Simulation summary

Formula & Space group & System & Functional & Remark & Result \\
\hline
TaMo₃Se₇Te & P3m1, trigonal & - & optB88-vdW & - & density of states within about 0.4 eV of the Fermi level 0.261 states/eV per atom \\
Rh-Cd compound Rh₃Cd & P6₃/mmc, hexagonal & - & mBEEF & - & formation energy 0.1 eV per atom \\
Al2NP & Pmc21 & -2% biaxial strain in the (010) plane & PET-OMat-S (machine-learned potential) & - & mean lattice thermal conductivity at 300 K 48.54 W/(m K); mean lattice thermal conductivity at 300 K with a single isotope of each element 48.55 W/(m K) \\
cristobalite-type BAsO₄ & I4̄, tetragonal & (110)-plane biaxial strain: +2.4% & GW (G0W0 from r2SCAN) & - & calculated smallest direct gap 8.377 eV \\
Al₅PAs₂Sb₂ & Imm2, orthorhombic & - & PET-OMat-S (machine-learned potential) & - & elastic Debye temperature 351.7 K \\
indium bismuth tantalum oxide (InBi₃Ta₄O₁₆) & P1, triclinic & - & r2SCAN+D3(BJ)-ATM & doubtful: it includes the strain energy of another functional's geometry & formation energy -2.5 eV per atom \\
Li₂SnGeTe₄ & Fmm2, orthorhombic & - & GGA-PBEsol & doubtful: it relaxed to a cell whose proportions differ from the given one's by over 8% & density of states within about 0.2 eV of the Fermi level 0.086 states/eV per atom; shear modulus (Hill average) 9.62 GPa; Young's modulus (Hill average) 24.81 GPa; Poisson's ratio (Hill average) 0.289; longitudinal speed of sound in a polycrystal 2.544 km/s; transverse speed of sound in a polycrystal 1.385 km/s \\
magnesium molybdenum nickel carbide (MgMoNi₂C) & P4/mmm, tetragonal & - & DFT-LDA & - & density of states within about 0.2 eV of the Fermi level 1.046 states/eV per atom; spin polarisation near the Fermi level -24.94 %; largest spin moment on one atom 0.522 μB \\
Cu₂InGaSe₂Te₂ & C2, monoclinic & (001)-plane biaxial strain: -1.5% & r²SCAN & - & calculated smallest direct gap 0.319 eV \\
BeZnI₂Br₂ & C2, monoclinic & - & r2SCAN+D3(BJ) & doubtful & hole mass (harmonic mean over directions) 1.352 m_e \\
sodium strontium aluminum fluoride (NaSrAlF₆) & P312, trigonal & - & GGA-PBEsol & doubtful: two programs disagree under PBEsol; without LO-TO splitting & highest zone-center phonon frequency 549 cm⁻¹ \\
potassium ruthenium oxide (KRuO₃) & P4/mmm, tetragonal & - & r2SCAN-L & - & density of states within about 0.2 eV of the Fermi level 0.833 states/eV per atom \\
V2Pt3 & I4/mmm & - & r²SCAN & - & density 15.99 g/cm³; mean distance to the nearest neighbour 2.655 Å; lattice constant a 2.710 Å; lattice constant c 19.42 Å; mean distance from the Pt site to its 12 nearest neighbours 2.746 Å \\
Sc-Cu compound ScCu₅ & F4̄3m, cubic & - & WC & doubtful: it includes the strain energy of another functional's geometry & formation energy -0.2 eV per atom \\
VCrPt4 & Pmmm & +1.5% uniaxial strain along [010] & r²SCAN & doubtful & lowest optical phonon at the zone centre (negative if imaginary) 61.18 cm⁻¹ \\
TaPd & P4/mmm & - & GGA-PBEsol & - & bulk modulus 230 GPa \\